At the ωB97M-V//ωB97X-D3(BJ) level, the BH2 + F channel of gas-phase BH2F dissociation (remark: not checked against measurements) shows a bond dissociation energy at 0 K of 7.31 eV.
At the PBE0-D3(BJ)//ωB97X-D3(BJ) level, the unimolecular decomposition of CHF=CF to CHFC + F in the gas phase (parent molecule: 1,2-difluorovinyl radical) (remark: not checked against measurements) shows a bond dissociation energy at 0 K of 4.63 eV.
At the PBE0-D3(BJ)//ωB97X-D3(BJ) level, the gas-phase dissociation AuMe2(PMe3) → AuMe2 + PMe3 (remark: not checked against measurements) shows a bond dissociation energy at 0 K of 1.18 eV.
According to ωB97M-V//ωB97X-D3(BJ), the unimolecular gas-phase decomposition of Ge(OH)2 to Ge(OH) + OH (remark: not checked against measurements) has a bond dissociation energy at 0 K of 4.52 eV.
According to ωB97M-V//ωB97X-D3(BJ), the gas-phase dissociation ZrCl4(py) → ZrCl4 + pyridine (py: pyridine) (remark: not checked against measurements) has a bond dissociation energy at 0 K of 0.99 eV.
According to CCSD(T)//ωB97X-D3(BJ), the gas-phase dissociation NHF2 → NF2 + H (remark: not checked against measurements) has a bond dissociation energy at 0 K of 3.12 eV.
According to CCSD(T)//ωB97X-D3(BJ), the gas-phase dissociation NCl2 → NCl + Cl (remark: not checked against measurements) has a bond dissociation energy at 0 K of 1.88 eV.
According to PBE0-D3(BJ)//ωB97X-D3(BJ), the gas-phase dissociation P(OMe)2 → P(OMe) + OCH3 (remark: not checked against measurements) has a bond dissociation energy at 0 K of 3.43 eV.